DFT results

We ran DFT-PBEsol on tetragonal Ir8 W1 (No. 139) and found that its mean atomic volume is 14.2 Å³ per atom. We ran DFT-r2SCAN on trigonal Br6 Ca1 La1 Na1 (No. 143) and found that its G_H is 14.53 GPa, its VRH-averaged elastic modulus E is 38.28 GPa, its second-order elastic constant C11 is 50.10 GPa, its second-order elastic constant C12 is 22.35 GPa and its second-order elastic constant C13 is 30.53 GPa. We ran DFT-PBEsol on tetragonal Co5 Fe7 Ni1 Pd1 (No. 99) and found that its magnetic moment is 2.03 μ_B/atom. When rhombohedral Bi1 I6 In1 Na2 (No. 146) ((0001) biaxial strain, ε = +0.5%) is calculated with mBEEF, the CBM effective mass is 0.89 m₀. When rhombohedral H1 I1 S1 Ti1 (No. 160) is calculated with HSE06+BSE, the binding energy E_bind of the lowest momentum-direct exciton is 0.191 eV, the E_opt (first bright exciton) is 1.872 eV and the threshold energy for strong absorption (10 per micrometer) is 1.765 eV. When Rb2ZrClBr5 (I4mm) is calculated with SCAN+rVV10, the calculated bandgap energy is 3.03 eV. When cubic Cr6 Ga1 P1 (No. 200) is calculated with DFT-HSE06, the calculated bandgap energy is 0.00 eV. When rhombohedral Ta2 W5 (No. 166) is calculated with DFT-r2SCAN, the incompressibility is 286 GPa. We ran DFT-PBEsol on orthorhombic Mn5 Pd1 (No. 38) (lattice parameters set to Mn5Co values) and found that its calculated bandgap energy is 0.00 eV. We ran DFT-PBEsol on tetragonal ordered Fe3Ga0.5In0.5 (No. 123) and found that its near-Fermi-level density of states (DOS, window half-width ≈ 0.2 eV) is 0.463 states/eV per atom, its spin polarization near the Fermi level is -32.33 %, its G_H is 69.87 GPa, its VRH-averaged elastic modulus E is 185.8 GPa, its second-order elastic constant C11 is 225.8 GPa and its second-order elastic constant C12 is 158.2 GPa. We ran DFT-PBEsol on tetragonal Au1 Cl6 Cs2 Cu1 (No. 139) and found that its second-order elastic constant C33 is 33.28 GPa, its second-order elastic constant C44 is 8.51 GPa, its Poisson's ratio ν_H in the Hill approximation is 0.278, its aggregate compressional wave velocity V_P is 2.633 km s⁻¹, its transverse elastic wave velocity in the polycrystal is 1.460 km s⁻¹ and its θ_D^el is 161.6 K. We ran DFT-PBEsol on tetragonal Al1 Cu1 V1 (No. 107) and found that its near-Fermi-level density of states (DOS, window half-width ≈ 0.2 eV) is 0.548 states/eV per atom and its mean magnitude of the group velocity on the Fermi surface is 3.268 10⁵ m/s.